DFT results

According to r2SCAN, a neutral Cl vacancy (VCl) in a sheet of CoCl3 (supercell of 32 atoms) (remark: doubtful) has an EA of 6.77 eV.

According to r2SCAN, B2CS in I-42d has a volume per atom of 8.8 Å³ per atom.

At the r2SCAN level, IrNi5Co2 in I4/mmm shows a volume per atom of 11.3 Å³ per atom.

According to PBEsol, Ga5N3P2 in R3m has a unit cell dimension a of 3.435 Å and a lattice parameter c of 42.78 Å.